{"formula": "gaseous MoCpCl(CO)3⁺", "case": "doublet, cation of: tricarbonylchloro(cyclopentadienyl)molybdenum", "xc": "ωB97X-D3(BJ)", "Hirshfeld spin population ρs(Cp)": 0.05, "Hirshfeld atomic spin population of chlorine": 0.14, "Hirshfeld spin population per carbonyl ligand (minimum value)": 0.03, "highest spin population of a single coordinated CO from Hirshfeld analysis": 0.11}